Simulation summary

crystal & space group & system & theory & result \\
\hline
trigonal SrPtTeO6 & P312 & -4.5% biaxial strain in the (0001) plane & vdW-DF3-opt1 & elastic strain energy 48.25 meV/atom; mean biaxial stress (tension positive) -12.12 GPa \\
monoclinic InAl3P2Sb2 & Cm & +2% biaxial strain in the (001) plane, other dimensions held & SevenNet-0 (machine-learned potential) & elastic strain energy 8.217 meV/atom; mean biaxial stress (tension positive) 2.393 GPa \\
cubic indium cadmium fluoride InCdF3 & Pm-3m & - & r2SCAN & volume per atom 17.3 Å3/atom \\
cubic intermetallic CaYAgIn & F-43m & - & vdW-DF-C09 & enthalpy of formation -0.46 eV per atom \\